hafnium titanium sulfide (HfTiS4) (space group P2/m), shear strain of +2.25% between the [010] and [001] directions / PBE+D3(BJ) (remark: doubtful: the gap is so narrow that the bands may be crossed or inverted) / calculated smallest direct gap 0.299 eV
Hf2PtNiSn2 intermetallic (space group R3m), +1.5% (0001) biaxial strain / GW (G₀W₀@PBE) / calculated smallest direct gap 1.403 eV
SnSe (tin selenide), two-dimensional structure, biaxially strained in plane by -2% / HSE06@PBE / calculated smallest direct gap 1.230 eV
calcite-type sodium nitrate, -1.2% (0001) biaxial strain / HSE06@PBE / calculated smallest direct gap 5.510 eV
tetragonal rutile tin dioxide, [001] axis strained by +2%, remaining dimensions unchanged / LDA / calculated smallest direct gap 0.324 eV; vs measured: unstrained SnO2 (rutile, P42/mnm): band gap = 3.5 eV
luzonite Ga3AlAs4 (space group P-43m), +1.2% (001) biaxial strain / r2SCAN / calculated smallest direct gap 1.114 eV; vs measured: Ga0.75Al0.25As (alloy, F-43m): band gap = 1.81 eV (film, 300 K, direct, reflectivity)
Cd3 S1 Se5 Zn3 (space group P3m1) / HSE06 / calculated smallest direct gap 1.699 eV
rubidium potassium sulfide (RbKS3) (space group Cmc21) / HSE06@PBE / calculated smallest direct gap 2.454 eV
gallium aluminum nitride (Ga5AlN6) (space group R3), ε_[0001] = +0.5%, uniaxial / HSE06@PBE / calculated smallest direct gap 3.516 eV
AsI3 (arsenic triiodide) (space group R-3), pressure: 0.5 GPa / r2SCAN / calculated smallest direct gap 2.291 eV
barium lead tin oxide (BaPbSn2O6) (space group P4/mmm), ε_[110] = -0.8%, uniaxial / r2SCAN / calculated smallest direct gap 2.632 eV
scheelite-type NaO4I / LDA / calculated smallest direct gap 1.186 eV